Calculated properties

Compound & Symmetry & Method & Energy of formation [eV/atom] \\
\hline
Ti-Ir-Pt-In compound Ti$_3$IrPtIn$_3$ & P$\bar{6}$ & DFT-r2SCAN & -0.63 \\
VCuZn6 & Amm2 & DFT-r2SCAN & -0.03 \\